the study of a defect (r²SCAN+rVV10, against HSE06's band edges) predicts that a N-for-O substitution in silver selenate [Fddd, orthorhombic] has a defect's formation energy in mid-gap, under the growth that favours it of 3.52 eV. r²SCAN+rVV10 gives Ni6 Se1 Sn1 Te1 [I4mm, tetragonal] a shear modulus of 58 GPa and a Young's modulus of 152 GPa. r²SCAN+rVV10 gives Au1 Bi1 In1 [R-3m, rhombohedral] a theoretical band gap of 0.00 eV. r²SCAN, with faces that a learned potential relaxed and DFT didn't predicts that H1 Li2 Pd2 [P4/mmm, tetragonal] (face: (0 0 1)) has a formation energy of a 5 nm particle, from slabs that a learned potential relaxed and DFT didn't of -0.283 eV per atom. r²SCAN+rVV10 gives Ga1 Sb2 Te1 [P4/mmm, tetragonal] an energy of formation of -0.05 eV per atom. DFT (r2SCAN) gives Cu2B2SeS3 [C2] a bulk modulus of 116 GPa. G0W0@r²SCAN gives lithium cyanide [Pnma, orthorhombic] a theoretical band gap by G0W0 of 9.46 eV. r²SCAN+rVV10 predicts that Ag1 Re2 Ti3 [P4/mmm, tetragonal] has a net moment of 0.00 μB per atom. DFT (r2SCAN) gives Cu in an interstitial position in Ba4 Nb2 O9 [P63/m, hexagonal] a binding energy of one added Cu atom of -3.05 eV, a volume that one added Cu atom takes up of 8.9 Å³ and a change of the cell's net moment with one Cu atom added of 1 μB. r²SCAN, against HSE06's band edges gives a Pb-for-Bi substitution in Bi2 Ge3 O9 [P63/m, hexagonal] a defect's acceptor level, above the valence-band top of 1.19 eV, a defect's deepest level, from the nearer band edge of 1.19 eV, a peak of the defect's emission of 2.58 eV and a defect's classical barrier to capture of 2.19 eV. r²SCAN+rVV10 gives La5 Sb3 [P63/mcm, hexagonal] a bulk modulus of 57 GPa. DFT (r2SCAN) gives HoThCo4 [F-43m] a bulk modulus of 126 GPa. evGW0 from r²SCAN gives C1 N4 Sr4 [Pnma, orthorhombic] a least direct gap by evGW0 of 2.56 eV. HSEsol predicts that Hf1 Lu11 O28 Sb3 Si1 [C2/m, monoclinic] has a theoretical band gap with spin-orbit coupling of 4.80 eV, a density of 9.31 g/cm³ and an energy above competing phases of 41 meV/atom. hybrid DFT (HSE06) gives a neutral O vacancy in Sr3In2(PO4)4 [P21/c] a change of the net moment by a vacancy of 0.00 μB. the study of doping limits (r²SCAN+rVV10, against HSE06's band edges) predicts that Au2 Ba1 Ge1 Se4 [I222, orthorhombic] has a n-type doping limit below the conduction-band bottom of 0.72 eV. RPBE gives a La2 Ni4 Sb3 Zn1(112) slab [P-4m2, tetragonal] an adsorption energy of H by RPBE of -0.496 eV. DFT (r2SCAN) predicts that the (111) surface of Heusler Ni2ZrIn [Fm-3m] (no spin) has a surface energy of 1.92 J/m². DD-r²SCANH with spin-orbit coupling predicts that Cs5 Ga3 Se7 [C2/m, monoclinic] has an excess of the least direct gap over the band gap by DD-r2SCANH of 0.02 eV. hybrid DFT (HSE06) predicts that BiZrO4 [P-1] has a net moment of 0.00 μB per atom. r²SCAN+rVV10 gives In2 Si1 Te1 [I-42d, tetragonal] an energy of formation of -0.14 eV per atom. DFT (r2SCAN) predicts that TiMo2AlC2 MAX phase has a density of 6.67 g/cm³, an energy above competing phases of 5 meV/atom, a cohesive energy of 6.31 eV/atom and a states at Fermi level of 0.48 per eV per atom. DFT (r2SCAN) predicts that a Cu1 Sb3 Sn2(021) slab [Cc, monoclinic] has a surface energy of 0.55 J/m². a hydrogen-like model (on r²SCAN+rVV10's band mass) predicts that a Br-for-Se substitution in Mg4 S1 Se3 [R3m, rhombohedral] (remark: a hydrogen-like estimate) has a defect's deepest level by HSE06, from the nearer band edge of 0.07 eV and a dopant donor level below the conduction-band bottom, by HSE06 of 0.07 eV. r²SCAN+U gives Al1 Ca16 O48 V15 [P-1, triclinic] (remark: the magnetic order is undecided) a net moment of 0.12 μB per atom. DFT (r2SCAN) gives Ra4Sn4O11 [Amm2] a density of 8.51 g/cm³, an energy above competing phases of 45 meV/atom and a cohesive energy of 4.89 eV/atom. r²SCAN+rVV10 gives a Cu2 Ga1 Te3(100) slab [Imm2, orthorhombic] a work function of 5.21 eV. DFT (r2SCAN) gives As1 Bi15 Mg32 O72 [P3, trigonal] a net moment of 0.00 μB per atom. hybrid DFT (HSE06) gives Ga3 In1 O6 [P-1, triclinic] a volume of 11.4 Å³ per atom. r²SCAN+rVV10 predicts that As2 Cu1 Ga3 Te2 [P-4m2, tetragonal] has an energy of formation of -0.36 eV per atom. HSE06+D3 gives beta-gallium selenide [P63/mmc, hexagonal] a net moment of 0.00 μB per atom. a search for surface states (r²SCAN) gives Ge2 O7 Sn2 [C2, monoclinic] (face: (0 0 1), atoms: as cut) a theoretical part of the gap that surface states fill of 2.11 eV.